Relaxed structures from a DFT study of acetic acid adsorbed on Si(100)-(2×1), with one Br on each dimer atom

They can include metastable forms and reference structures, such as a clean host or a free molecule. Learned potentials proposed many of the starting structures, and made any amorphous part.

A slab (Br8C2H20O2Si56), relaxed in r2SCAN+rVV10 with the first 32 atoms held:
88
Lattice="10.8715 0 0 0 10.8715 0 0 0 32" pbc="T T F"
H 0.806 0.806 5.004
H 6.24 0.804 5
H 1.912 1.912 5.004
H 7.349 1.914 5
H 3.524 3.524 5.004
H 8.958 3.522 5
H 4.63 4.63 5.004
H 10.067 4.632 5
H 0.804 6.24 5
H 6.242 6.242 5.004
H 1.914 7.349 5
H 7.348 7.348 5.004
H 3.522 8.958 5
H 8.959 8.959 5.004
H 4.632 10.067 5
H 10.066 10.066 5.004
Si 0 0 5.927
Si 5.436 0 5.927
Si 2.718 2.718 5.927
Si 8.154 2.718 5.927
Si 0 5.436 5.927
Si 5.436 5.436 5.927
Si 2.718 8.154 5.927
Si 8.154 8.154 5.927
Si 4.077 1.359 7.286
Si 9.513 1.359 7.286
Si 1.359 4.077 7.286
Si 6.795 4.077 7.286
Si 4.077 6.795 7.286
Si 9.513 6.795 7.286
Si 1.359 9.513 7.286
Si 6.795 9.513 7.286
Si 8.132 0.022 8.643
Si 5.458 2.696 8.643
Si 10.85 2.74 8.642
Si 8.175 5.414 8.643
Si 2.696 5.458 8.642
Si 0.022 8.132 8.643
Si 5.415 8.175 8.643
Si 2.74 10.849 8.643
Si 1.359 1.359 9.919
Si 4.078 4.08 9.921
Si 6.795 6.796 9.923
Si 9.512 9.512 9.922
Si 6.795 1.359 10.078
Si 9.513 4.076 10.078
Si 1.359 6.795 10.078
Si 4.078 9.511 10.078
Si 0 0.001 11.242
Si 2.719 2.718 11.238
Si 5.436 5.438 11.247
Si 8.155 8.154 11.245
Si 8.155 2.717 11.475
Si -0.001 5.436 11.475
Si 2.718 8.153 11.476
Si 5.438 10.869 11.475
Si 9.577 1.29 12.725
Si 4.011 1.423 12.717
Si 1.423 4.008 12.721
Si 6.732 4.143 12.725
Si 4.142 6.73 12.73
Si 9.447 6.86 12.727
Si 6.861 9.444 12.729
Si 1.293 9.579 12.72
Si 2.215 0.505 13.928
Si 0.505 2.209 13.932
Si 4.938 3.215 13.931
Si 3.227 4.92 13.925
Si 7.648 5.942 13.939
Si 5.938 7.649 13.942
Si 10.371 8.657 13.933
Si 8.661 10.363 13.939
Br 2.78 0.008 16.015
Br 5.463 2.704 16.026
Br 10.853 2.713 16.032
Br 2.679 5.394 16.03
Br 8.172 5.439 16.038
Br 0.064 8.139 16.019
Br 5.425 8.208 16.035
Br 8.15 10.867 16.041
H 3.333 7.455 17.866
O 2.556 7.77 18.355
O 3.957 9.485 18.708
H 0.963 9.909 18.743
C 2.864 8.991 18.841
C 1.689 9.628 19.511
H 2.008 10.515 20.049
H 1.197 8.923 20.179

A slab (Br8C2H20O2Si56), relaxed in r2SCAN+rVV10 with the first 32 atoms held:
88
Lattice="10.8715 0 0 0 10.8715 0 0 0 32" pbc="T T F"
H 0.806 0.806 5.004
H 6.24 0.804 5
H 1.912 1.912 5.004
H 7.349 1.914 5
H 3.524 3.524 5.004
H 8.958 3.522 5
H 4.63 4.63 5.004
H 10.067 4.632 5
H 0.804 6.24 5
H 6.242 6.242 5.004
H 1.914 7.349 5
H 7.348 7.348 5.004
H 3.522 8.958 5
H 8.959 8.959 5.004
H 4.632 10.067 5
H 10.066 10.066 5.004
Si 0 0 5.927
Si 5.436 0 5.927
Si 2.718 2.718 5.927
Si 8.154 2.718 5.927
Si 0 5.436 5.927
Si 5.436 5.436 5.927
Si 2.718 8.154 5.927
Si 8.154 8.154 5.927
Si 4.077 1.359 7.286
Si 9.513 1.359 7.286
Si 1.359 4.077 7.286
Si 6.795 4.077 7.286
Si 4.077 6.795 7.286
Si 9.513 6.795 7.286
Si 1.359 9.513 7.286
Si 6.795 9.513 7.286
Si 8.132 0.022 8.643
Si 5.458 2.696 8.643
Si 10.849 2.74 8.643
Si 8.175 5.415 8.642
Si 2.697 5.458 8.643
Si 0.022 8.132 8.643
Si 5.414 8.175 8.643
Si 2.74 10.85 8.642
Si 1.36 1.359 9.92
Si 4.079 4.078 9.922
Si 6.796 6.795 9.923
Si 9.513 9.513 9.921
Si 6.794 1.359 10.078
Si 9.511 4.078 10.078
Si 1.359 6.795 10.078
Si 4.076 9.513 10.077
Si 0.002 0 11.241
Si 2.719 2.719 11.24
Si 5.437 5.436 11.246
Si 8.154 8.155 11.243
Si 5.435 0 11.475
Si 8.154 2.718 11.476
Si 10.87 5.437 11.474
Si 2.718 8.155 11.475
Si 9.579 1.292 12.721
Si 4.008 1.424 12.723
Si 1.423 4.01 12.719
Si 6.73 4.142 12.73
Si 4.142 6.731 12.725
Si 9.445 6.861 12.725
Si 6.86 9.447 12.725
Si 1.291 9.578 12.725
Si 2.209 0.505 13.933
Si 0.504 2.215 13.932
Si 4.921 3.229 13.927
Si 3.215 4.938 13.931
Si 7.649 5.941 13.938
Si 5.941 7.649 13.937
Si 10.364 8.66 13.937
Si 8.658 10.369 13.931
Br 8.144 0.053 16.018
Br 5.397 2.7 16.038
Br 0.002 2.777 16.019
Br 8.214 5.443 16.034
Br 2.701 5.462 16.026
Br 0.001 8.15 16.037
Br 5.438 8.171 16.037
Br 2.721 10.856 16.032
H 7.733 3.208 17.534
O 7.907 2.554 18.232
O 9.542 4.023 18.691
C 8.987 2.977 18.924
H 9.769 1.085 19.462
C 9.392 1.98 19.962
H 8.529 1.678 20.555
H 10.167 2.4 20.595

A slab (Br8C2H20O2Si56), relaxed in r2SCAN+rVV10 with the first 32 atoms held:
88
Lattice="10.8715 0 0 0 10.8715 0 0 0 32" pbc="T T F"
H 0.806 0.806 5.004
H 6.24 0.804 5
H 1.912 1.912 5.004
H 7.349 1.914 5
H 3.524 3.524 5.004
H 8.958 3.522 5
H 4.63 4.63 5.004
H 10.067 4.632 5
H 0.804 6.24 5
H 6.242 6.242 5.004
H 1.914 7.349 5
H 7.348 7.348 5.004
H 3.522 8.958 5
H 8.959 8.959 5.004
H 4.632 10.067 5
H 10.066 10.066 5.004
Si 0 0 5.927
Si 5.436 0 5.927
Si 2.718 2.718 5.927
Si 8.154 2.718 5.927
Si 0 5.436 5.927
Si 5.436 5.436 5.927
Si 2.718 8.154 5.927
Si 8.154 8.154 5.927
Si 4.077 1.359 7.286
Si 9.513 1.359 7.286
Si 1.359 4.077 7.286
Si 6.795 4.077 7.286
Si 4.077 6.795 7.286
Si 9.513 6.795 7.286
Si 1.359 9.513 7.286
Si 6.795 9.513 7.286
Si 8.132 0.022 8.643
Si 5.458 2.696 8.643
Si 10.85 2.74 8.642
Si 8.175 5.414 8.643
Si 2.696 5.458 8.642
Si 0.022 8.132 8.643
Si 5.415 8.175 8.642
Si 2.74 10.849 8.643
Si 1.359 1.359 9.919
Si 4.078 4.08 9.921
Si 6.795 6.795 9.923
Si 9.512 9.512 9.922
Si 6.795 1.359 10.078
Si 9.513 4.076 10.077
Si 1.359 6.794 10.078
Si 4.078 9.511 10.078
Si 0 0.001 11.241
Si 2.719 2.718 11.238
Si 5.436 5.437 11.246
Si 8.154 8.154 11.245
Si 8.155 2.717 11.475
Si -0.001 5.436 11.475
Si 2.718 8.153 11.475
Si 5.438 10.869 11.474
Si 9.577 1.29 12.725
Si 4.011 1.423 12.716
Si 1.423 4.007 12.72
Si 6.732 4.143 12.725
Si 4.142 6.73 12.73
Si 9.446 6.86 12.726
Si 6.861 9.444 12.728
Si 1.293 9.579 12.72
Si 2.215 0.505 13.928
Si 0.505 2.209 13.931
Si 4.938 3.215 13.93
Si 3.228 4.919 13.924
Si 7.648 5.942 13.939
Si 5.938 7.649 13.942
Si 10.371 8.657 13.932
Si 8.661 10.363 13.939
Br 2.78 0.008 16.015
Br 5.463 2.703 16.025
Br 10.853 2.713 16.032
Br 2.68 5.391 16.029
Br 8.172 5.439 16.038
Br 0.064 8.137 16.017
Br 5.425 8.209 16.034
Br 8.151 10.866 16.041
H 3.352 7.441 17.873
O 2.565 7.75 18.35
O 3.941 9.486 18.706
H 0.961 9.91 18.7
C 2.853 8.979 18.831
C 1.662 9.607 19.482
H 1.969 10.482 20.046
H 1.147 8.891 20.121

A slab (Br8C2H20O2Si56), relaxed in r2SCAN+rVV10 with the first 32 atoms held:
88
Lattice="10.8715 0 0 0 10.8715 0 0 0 32" pbc="T T F"
H 0.806 0.806 5.004
H 6.24 0.804 5
H 1.912 1.912 5.004
H 7.349 1.914 5
H 3.524 3.524 5.004
H 8.958 3.522 5
H 4.63 4.63 5.004
H 10.067 4.632 5
H 0.804 6.24 5
H 6.242 6.242 5.004
H 1.914 7.349 5
H 7.348 7.348 5.004
H 3.522 8.958 5
H 8.959 8.959 5.004
H 4.632 10.067 5
H 10.066 10.066 5.004
Si 0 0 5.927
Si 5.436 0 5.927
Si 2.718 2.718 5.927
Si 8.154 2.718 5.927
Si 0 5.436 5.927
Si 5.436 5.436 5.927
Si 2.718 8.154 5.927
Si 8.154 8.154 5.927
Si 4.077 1.359 7.286
Si 9.513 1.359 7.286
Si 1.359 4.077 7.286
Si 6.795 4.077 7.286
Si 4.077 6.795 7.286
Si 9.513 6.795 7.286
Si 1.359 9.513 7.286
Si 6.795 9.513 7.286
Si 8.132 0.023 8.644
Si 5.457 2.696 8.642
Si 10.85 2.74 8.643
Si 8.176 5.414 8.642
Si 2.696 5.458 8.643
Si 0.021 8.133 8.642
Si 5.414 8.176 8.643
Si 2.739 10.85 8.643
Si 1.358 1.359 9.922
Si 4.077 4.076 9.921
Si 6.796 6.795 9.921
Si 9.513 9.513 9.922
Si 6.794 1.361 10.078
Si 9.512 4.077 10.078
Si 1.357 6.796 10.077
Si 4.076 9.513 10.077
Si 0 0 11.245
Si 2.718 2.718 11.243
Si 5.437 5.435 11.241
Si 8.155 8.154 11.243
Si 5.434 0.003 11.474
Si 8.152 2.72 11.477
Si 10.869 5.438 11.475
Si 2.715 8.156 11.474
Si 9.576 1.294 12.725
Si 4.008 1.423 12.727
Si 1.422 4.012 12.72
Si 6.73 4.147 12.728
Si 4.141 6.729 12.716
Si 9.445 6.862 12.728
Si 6.861 9.45 12.719
Si 1.293 9.58 12.728
Si 2.208 0.508 13.941
Si 0.501 2.218 13.932
Si 4.927 3.225 13.929
Si 3.219 4.933 13.928
Si 7.644 5.949 13.94
Si 5.935 7.656 13.924
Si 10.368 8.657 13.938
Si 8.659 10.365 13.935
Br 2.708 0 16.043
Br 8.143 0.011 16.034
Br 5.443 2.705 16.032
Br 10.851 2.759 16.022
Br 8.126 5.448 16.047
Br 2.723 5.479 16.027
Br 0.021 8.135 16.031
Br 5.38 8.197 16.005
H 4.699 4.952 17.857
O 5.403 5.319 18.418
O 3.796 6.84 18.81
C 4.931 6.46 18.963
H 6.751 7.537 19.039
C 5.995 7.172 19.737
H 5.561 8.007 20.278
H 6.493 6.486 20.421
